Crystal	Symmetry	Case	Theory	Calculated energy gap [eV]
monoclinic Ta$_2$BaSe$_2$S$_4$	Cm, monoclinic	at 0.5 GPa	rev-vdW-DF2	1.0
orthorhombic CTe$_2$	Pnma, orthorhombic	-	MGGAC	1.4